Simulation summary

4H-SiC in P63mc, interstitial Si, 4H polytype, charge -1, spin 1/2, about C1 symmetry, nucleus: Si with 2 C at 1.84 to 1.87 Å and 4 Si at 2.04 to 2.55 Å, part of the defect, 2.04 Å from the atom with the most spin
functional: r²SCAN on HSE06 geometries
remark: this charge is never the stable one
net spin on the atom (in its Voronoi cell): 0.020 electrons

amorphous InGaZnO4, Zn atom (bonded to 4 O; 3.15 Å from the defect) at an O vacancy (charge +2; the missing O was bonded to 2 In, 1 Ga and 1 Zn; nearest metals Ga at 2.1 Å, In at 2.4 Å, Zn at 2.6 Å, In at 2.8 Å and Zn at 3.2 Å)
functional: LAK on r²SCAN geometries
remark: such values missed their lab check; a learned potential made the glass; includes a lasting rearrangement of the glass
quadrupole coupling C_Q of ⁶⁷Zn: 26.5 MHz

Cu(111) (clean surface), reaction [C6H6N]* + Hf(OiPr)4 → OiPr* + [C6H6N]Hf(OiPr)3 (Hf(OiPr)4 = tetraisopropoxohafnium) at a full inhibitor layer of aniline (bound by aniline → C6H6N* + ½ H2; 5.4 per nm²), cell footprint 1.48 nm²
functional: rev-vdW-DF2//r²SCAN+rVV10
remark: not checked against measurements; a surface atom is drawn up, over an unknown barrier; an inhibitor lifts off the surface, over an unknown barrier; an unconfirmed saddle
transition-state energy (relative to the separated reactants): 1.08 eV
activation barrier (from the adsorbed state): 1.81 eV

amorphous In-Ga-Zn oxide (In:Ga:Zn = 3:1:1), O atom (neighbours Ga at 1.87 Å (which has 4 O), Ga at 1.91 Å (4 O), In at 2.22 Å (6 O), In at 2.46 Å (6 O); 2.22 Å from the defect) at an O vacancy (charge +2; the missing O was bonded to 1 In and 2 Ga; nearest metals Ga at 2.0 Å, In at 2.1 Å, Ga at 2.3 Å, Zn at 2.7 Å and In at 3.4 Å)
functional: LAK on r²SCAN geometries
remark: such values missed their lab check; a learned potential made the glass
quadrupole coupling C_Q of ¹⁷O: 2.49 MHz
field-gradient asymmetry η: 0.56

polar orthorhombic (Pca21) HfO2 with Er on 6.25% of the cation sites and compensating vacancies on 1.56% of the O sites, (111) film at 0% biaxial strain, one quasi-random Hf30Er2O63 cell, single domain, axis 1 the long one and 3 along the polarization as counted from fluorite
functional: r²SCAN+rVV10
remark: not checked against measurements
elastic constant C44: 92 GPa
elastic constant C55: 87 GPa
elastic constant C66: 126 GPa

amorphous SiO2 of low density, reaction Si-O + HF → Si-F + H-O of one molecule with one Si-O bond, at one 1.62 Å bond picked for a low transition state, with the attacked Si bonded to 4 O, and the leaving O to 2 Si at an angle of 129° to the bond
functional: transition-state theory on r²SCAN+rVV10
remark: not checked against measurements; the glass is a bond-switching model; the attacked bond doesn't fully break; no tunnelling or back reaction
log10 of the prefactor in s⁻¹ (including the zero-point term, 900 °C): 11.7

gas-phase reaction GaCl2(NC4H8) → GaCl2 + NC4H8, NC4H8: pyrrolidino
functional: a collision-limit estimate on r²SCAN-D4//PBE0-D3(BJ)
remark: not checked against measurements
log10 of an upper bound on the high-pressure rate constant in s⁻¹ (200 °C): -10.7
log10 of an upper bound on the high-pressure rate constant in s⁻¹ (300 °C): -5.4
log10 of an upper bound on the high-pressure rate constant in s⁻¹ (400 °C): -1.6

Ge-H bond cleavage in Ge(SiH$_3$)$_2$F-H (SiGe cluster model) by aqueous HF, with 3 extra explicit water molecules and 1 M etchant, via an associative route
functional: PBE0-D3(BJ)/SMD//B3LYP-D4
remark: this method missed its lab check; ωB97M-V's barriers for Ge and SiGe are far above those from measured etch rates
Gibbs energy barrier at 25 °C (largest rise from the reactants or any minimum reached first): 115.3 kJ/mol
log10 of the Eyring rate per bond in s⁻¹ (25 °C, 1 mol/L of etchant): -7.4

amorphous NbN with one added Ag atom, inserted into the largest voids, then relaxed, average over sites
functional: RPBE on r²SCAN geometries
remark: not checked against measurements; a learned potential made the glass; the glass settled further at some sites
solution energy (against bulk Ag): 1.67 eV

amorphous Si$_3$N$_4$ with NH$_2$ and NH surface densities of 4.3 and 4.3 nm⁻², respectively, In atom (in C2H6In; bonded to 2 C, and to 2 N of the surface) of reacted InMe3 (split into C2H6In (on N) and CH3 (on Si)), coverage 0.86 × 10¹⁴ cm⁻²
functional: r²SCAN on r²SCAN+rVV10 geometries
remark: one small patch, and a learned potential made the glass; the surface is metastable, as it has a lower form; other products may be lower
Bader charge of In (ground state): 1.36 e
Bader charge of In (with the core hole, counting its charge): 1.73 e
adsorbate's gain of Bader electrons with the core hole (which overstates the charge transfer): 0.28

amorphous In-Ga-Zn oxide (In:Ga:Zn = 3:1:2), In atom (bonded to 6 O; 3.69 Å from the defect) at an O vacancy holding one H (charge +1; as H on metal; the missing O was bonded to 2 In, 1 Ga and 1 Zn; nearest metals Zn at 1.8 Å, In at 2.0 Å, In at 2.1 Å, Ga at 2.8 Å and Ga at 3.5 Å)
functional: r²SCAN
remark: not checked against measurements; a learned potential made the glass; without the cell's charged background, about 0.2 eV higher per unit of positive charge; with the core hole its sign may differ
initial-state In 1s binding-energy shift (relative to its element's mean in the defect-free film): 0.01 eV
initial-state In 1s binding-energy shift (relative to the same atom without the defect): -0.15 eV

N vacancy close to the GaN(0001)/Al$_2$O$_3$ interface, 6.2 Å into the GaN from interface 2, the N face, (000-1), of GaN against Al2O3, total charge +1, reaction: the N vacancy + H2 → 2 H on its cations
functional: HSE06 + transition-state theory with a kT/h prefactor
remark: one path at one site in one model; not checked against measurements
log10 of the zero-point-corrected reverse rate per second (at 125 °C): -12.6
log10 of the zero-point-corrected reverse rate per second (at 400 °C): -1.9

conversion of *cyclo[C(CH$_2$CH$_3$)(O)CHCHCHCH] to *EtCp and *O on the (111) facet of Rh
functional: harmonic transition-state theory on rev-vdW-DF2
remark: this method missed its lab check on barriers
log10 of the forward rate constant in s⁻¹ (200 °C): 8.9
log10 of the forward rate constant in s⁻¹ (300 °C): 9.6
log10 of the forward rate constant in s⁻¹ (400 °C): 10.1
log10 of the backward rate constant in s⁻¹ (300 °C, per site at unit coverages): 0.1

Sr$_4$Ti$_3$O$_{10}$ in the Ruddlesden-Popper structure, stress-free, space group Cmce, the ideal Ruddlesden-Popper cell's axes a ≤ b, single domain at 0 K and fixed strain
functional: LDA
remark: the same calculation in r2SCAN+rVV10 missed its lab check; functionals disagree over twofold along one direction; the soft mode is very sensitive to the pseudopotentials
static permittivity along a: 205
static permittivity along b: 205
static permittivity along c: 35.5

the reaction SiF3N(CH3)2* → N(CH3)2* + SiF3* on Si-terminated C54-TiSi2(111)
functional: RPBE//rev-vdW-DF2
remark: not checked against measurements
reaction energy (each species adsorbed separately): 0.04 eV

the reaction cyclo[C(CH2CH3)CHCH(O)CHCH]* → cyclo[C(CHCH3)CHCH(O)CHCH]* + H* on Ru(10-11)
functional: rev-vdW-DF2
remark: not checked against measurements
reaction energy (each species adsorbed separately): -0.60 eV

trimethyl(pyrrolidino)silane adsorbed on amorphous HfO2 with 6.7 OH per nm², adsorbed without dissociation, 0.84/nm²
functional: RPBE-D3//r²SCAN+rVV10
remark: not checked against measurements; one small patch, and a learned potential made the glass
adsorption energy (negative if bound): -1.18 eV

gas-phase reaction CH3C(CH3)C(CH3)CH3 → CH3C(CH2)C(CH3)CH3 + H
functional: CCSD(T)//PBE0-D3(BJ)
remark: not checked against measurements
reaction enthalpy at 298 K: 358.8 kJ/mol

amorphous ternary oxide containing indium and zinc in a mole ratio of 2 to 1, O atom (bonded to 4 In; 3.14 Å from the defect) at interstitial H (charge -1; as H on metal; nearest metals In at 1.8 Å, In at 2.1 Å, In at 2.7 Å, Zn at 3.1 Å and Zn at 3.4 Å)
functional: r²SCAN
remark: not checked against measurements; a learned potential made the glass; usually not the lowest form at this charge; without the cell's charged background, about 0.2 eV higher per unit of positive charge; with the core hole its sign may differ
initial-state O 1s binding-energy shift (relative to its element's mean in the defect-free film): 0.72 eV
initial-state O 1s binding-energy shift (relative to the same atom without the defect): -0.02 eV

isolated system of one neutral strontium atom and one neutral zirconium atom, lowest state found, referenced to the free atoms
functional: scalar-relativistic ωB97M-V
remark: not checked against measurements
interaction energy (0.3 Å apart): 9487.0 eV
interaction energy (0.35 Å apart): 6329.6 eV
interaction energy (0.4 Å apart): 4444.8 eV
interaction energy (0.45 Å apart): 3244.8 eV
interaction energy (0.5 Å apart): 2321.9 eV
interaction energy (0.6 Å apart): 1264.4 eV

Mo_3 cluster on H-terminated Si$_{0.5}$Ge$_{0.5}$(100)-(2×1) (one H per dimer atom), lowest energy found, reactions with the surface allowed
functional: r²SCAN+rVV10
remark: this method missed its lab check; an atom lies within the surface; it reacts with the surface, and a lower structure may well be missing
energy per atom relative to the bulk metal: 2.13 eV
binding energy per atom against free atoms (positive if bound): 3.86 eV

wurtzite GaN in P63mc, Co on Ga's site, charge 0, spin 2, about Cs symmetry, nucleus: N with 1 Co at 1.94 Å and 3 Ga at 1.94 to 1.96 Å, 1.94 Å from the atom with the most spin
functional: HSE06
isotropic ¹⁴N hyperfine coupling a: 6.85 MHz
axial ¹⁴N hyperfine coupling b (A∥ = a + 2b): 1.60 MHz
quadrupole coupling eQVzz/h of ¹⁴N: -0.42 MHz
field-gradient asymmetry η: 0.84
net spin on the atom (in its Voronoi cell): 0.196 electrons
net s spin on the atom (in its PAW sphere): 0.011 electrons

unsupported (111) thin film of fluorite-structured CeO$_2$ (Fm-3m) with 5 cation layers, adsorbate density 7 H$_2$O/51 Å² on each face
functional: PBEsol on r²SCAN+rVV10 geometries
remark: not checked against measurements; some molecules are loosely bound and turn easily; sensitive to the arrangement of H
magnitude of the difference between its faces' vacuum levels: 0.00 eV

AsCl⁻ formation by electron attachment to gas-phase AsCl$_2$ with loss of a neutral chlorine atom
functional: CCSD(T)//ωB97X-D3(BJ)
remark: not checked against measurements
thermochemical threshold energy at 0 K: 1.78 eV

second transition state in the aqueous cleavage of the Si-Cl bond of Si(SiH3)3-Cl (a cluster model of silicon after a halogen's etch) by water (helped by HF), 3 further explicit waters, etchant at 1 mol/L, associative path; at this point: Si-Cl breaks and H transfer
functional: B3LYP-D4/C-PCM
Si-Cl distance (bond to the leaving group): 2.789 Å
magnitude of the imaginary frequency: 486 cm-1

wurtzite-type AlN with scandium substituted on 16.7% of the cation sites, (0001)-oriented film at +1% biaxial strain, single Al$_{40}$Sc$_8$N$_{48}$ special quasirandom structure
functional: r²SCAN+rVV10
effective coordination number of Al: 4.0
mean bond length of Al: 1.906 Å
effective coordination number of Sc: 4.0
mean bond length of Sc: 2.074 Å
effective coordination number of N: 3.9
mean bond length of N: 1.923 Å

O$_3$/NiSi(010), clean surface, Pnma setting (b shortest), coverage 0.89 per nm², reacted: split into O (on Si) and 2 × O (on Ni and Si), 2 O-O bonds opened
functional: r²SCAN+rVV10
remark: not checked against measurements; the thin slab distorts; the surface is metastable, as it has a lower form; other products may be lower
reactive adsorption energy from the gas (negative if exothermic): -12.46 eV

titanium nitride (TiN) in #225, Ar bound to the Ti vacancy, Ar coordinated by 6 N and 12 Ti
functional: RPBE on rescaled r²SCAN geometries
remark: not checked against measurements; the small cell strains the interstitial, raising its energy
binding energy of interstitial Ar to the vacancy (positive if they attract, without zero-point energy): 5.84 eV
binding energy of interstitial Ar to the vacancy (positive if they attract, with zero-point energy from r2SCAN): 5.83 eV

amorphous InGaZnO$_4$ with one added La atom, charge: +3, configurational average over supercells
functional: r²SCAN
remark: a learned potential made the glass
Bader charge of La (at the transition state of migration): 2.11 e
net spin moment (at the transition state of migration): 0 μB
distance from La to its nearest atom (at the transition state of migration): 2.20 Å
strain energy of the glass (at the transition state of migration): 6.11 eV

the aqueous cleavage of the Si-C bond of Si(OSiH3)3-CH3 (a cluster model of a low-k organosilicate) by NH2O⁻, 3 further explicit waters, etchant at 1 mol/L, associative path
functional: PBE0-D3(BJ)/SMD//B3LYP-D4
remark: this method missed its lab check; the change with temperature is unreliable; B3LYP-D4 and ωB97M-V disagree, so the saddle may be misplaced
log10 of the Eyring rate per bond in s⁻¹ (80 °C, 1 mol/L of etchant): -8.3

aqueous Si-O scission with HF$_2$⁻ as the etching species (Si(OSiH$_3$)$_2$F-OSiH$_3$ cluster for SiO$_2$), with 3 extra explicit water molecules and 1 M etchant, via an associative route
functional: DLPNO-CCSD(T)/CBS//B3LYP-D4 plus ωB97M-V/SMD solvation
remark: this method missed its lab check; the change with temperature is unreliable; B3LYP-D4 and ωB97M-V disagree, so the saddle may be misplaced
log10 of the Eyring rate per bond in s⁻¹ (80 °C, 1 mol/L of etchant): 2.0

reaction NH* + O* → OH* + N* on Si-terminated MnP-type RhSi(011) (axes b < a < c)
functional: rev-vdW-DF2
remark: this method missed its lab check; a lower minimum lies just before the saddle
activation barrier from the separately adsorbed reactants: 0.01 eV